First-principles data

low-density a-InGaZnO$_{4}$ (ρ = 5.53 g/cm³), O atom (neighbours Ga at 1.82 Å (which has 4 O), In at 2.13 Å (3 O), In at 2.20 Å (6 O); 2.95 Å from the defect) at an O vacancy holding one H (charge -1; as H on metal; the missing O was bonded to 2 In and 1 Zn; nearest metals Zn at 1.7 Å, In at 1.7 Å, In at 2.3 Å, Zn at 3.2 Å and In at 3.3 Å) / r2SCAN ΔSCF (remark: not checked against measurements; a learned potential made the glass; metals trap two of the electrons, and in HSE06 such forms are almost never as stable as charge +1; without the cell's charged background, about 0.2 eV higher per unit of positive charge) / XPS chemical shift ΔE$_{b}$ of the O 1s level relative to its mean in the defect-free film: -0.36 eV